In experiments on GaTiCo2 (Fm-3m), a = 5.85 Å (Heusler). vdW-DF3-opt2 predicts that GaTiCo2 in Fm-3m has a lattice parameter along the a axis of 5.788 Å.